RPBE//rev-vdW-DF2 run on the reaction Ir(acac)3* → Ir(CH3C(O)CC(CH3)O)(acac)2* + H* on Ir(111) precovered with 15.5 Si per nm², 1.61 nm² cell, acac: acetylacetonate finished: ETS − E(gas-phase reactant) = 2.97 eV
RPBE//rev-vdW-DF2 run on Cl-transfer step from adsorbed SiHCl3 to the Mo(110) surface, SiHCl3* → SiHCl2* + Cl* (remark: the path may rise further; it probably has a faster way to split; only an estimate, as no saddle converged; further bonds break past the saddle; the top lies below the separated reactants or products) finished: ETS − E(gas-phase reactant) = 0.38 eV
rev-vdW-DF2 run on the reaction Ru(C2H5)Cp(CO)2* → Ru(C2H4)Cp(CO)2* + H* on Ru(0001) precovered with 10.1 O per nm², 1.59 nm² cell (remark: this method missed its lab check on clean surfaces' barriers; any barrier to entering the layer is left out) finished: ETS − E(gas-phase reactant) = -0.40 eV
RPBE//rev-vdW-DF2 run on dissociation of adsorbed HCl into Cl* and H* on Rh(111) at a Cl precoverage of 7.0 nm⁻², simulation cell of 1.01 nm² in the surface plane (remark: any barrier to entering the layer is left out) finished: ETS − E(gas-phase reactant) = 0.87 eV